Crystal & Space group & System & Functional & Result \\
\hline
LaAgTe (lanthanum silver telluride) & P4/nmm & +1.5% uniaxial strain along [100] & HISS & lowest optical-branch frequency at the BZ center (negative for an imaginary mode) 38.15 cm^-1 \\
FeNbF6 & Fm-3m & +1% biaxial strain in the (001) plane, other dimensions held & PET-OMat-S (machine-learned potential) & lowest optical-branch frequency at the BZ center (negative for an imaginary mode) 23.49 cm^-1 \\
Au5SiP & P4/mmm & - & PET-OMat-S (machine-learned potential) & lowest optical-branch frequency at the BZ center (negative for an imaginary mode) -62.45 cm^-1 \\
K3Sc2AlSb3H3 & R3 & - & PBEsol & lowest optical-branch frequency at the BZ center (negative for an imaginary mode) 34.22 cm^-1; mean electronic dielectric constant ε∞ 6.771; direction-averaged n(0) 2.602 \\
δ-Al3Ni2 & P-3m1 & - & HSE06 & lowest optical-branch frequency at the BZ center (negative for an imaginary mode) 205.2 cm^-1 \\
Co4PtNi & P6/mmm & - & PET-OMat-S (machine-learned potential) & lowest optical-branch frequency at the BZ center (negative for an imaginary mode) 81.01 cm^-1 \\
Al4AsSbBi2 & P2/m & at 1.5 GPa & HSE06 & lowest optical-branch frequency at the BZ center (negative for an imaginary mode) -27.30 cm^-1 \\
triberyllium dinitride & P6_3/mmc & -1.2% biaxial strain in the (0001) plane & r²SCAN & lowest optical-branch frequency at the BZ center (negative for an imaginary mode) 249.0 cm^-1 \\
CdZnO2 & C222 & - & PBEsol & lowest optical-branch frequency at the BZ center (negative for an imaginary mode) 71.36 cm^-1 \\
delta1-molybdenum mononitride & - & - & N12 & lowest optical-branch frequency at the BZ center (negative for an imaginary mode) 505.8 cm^-1 \\
CuBiO2 & C2/m & - & r²SCAN & lowest optical-branch frequency at the BZ center (negative for an imaginary mode) 51.99 cm^-1 \\
Nb2O2IBr3 & P1 & - & HSE06+D3(BJ) & lowest optical-branch frequency at the BZ center (negative for an imaginary mode) 65.59 cm^-1 \\
LiScTe2 & R-3m & - & PBEsol & lowest optical-branch frequency at the BZ center (negative for an imaginary mode) 93.26 cm^-1 \\
ilmenite-type lithium metaniobate & - & -2% biaxial strain in the (11-20) plane & PBEsol & lowest optical-branch frequency at the BZ center (negative for an imaginary mode) 170.7 cm^-1 \\
In3P2Sb & Cm & - & PBEsol & lowest optical-branch frequency at the BZ center (negative for an imaginary mode) 32.19 cm^-1 \\
Pd5Sn7 intermetallic & I4mm & - & PET-OMat-S (machine-learned potential) & lowest optical-branch frequency at the BZ center (negative for an imaginary mode) 51.76 cm^-1 \\